{"formula": "LaPtAuAl₂", "case": "(100) thin film, thickness t ≈ 9 Å (ordered-cell indices), Ga substitution at the outermost Al sites", "xc": "GGA-PBEsol", "calculated bandgap energy [eV]": 0.0}